WC gives Ta2Si (space group I4/mcm) a computed band gap E_g of 0.00 eV. In experiments on it, the band gap is 0 eV (metallic, no gap).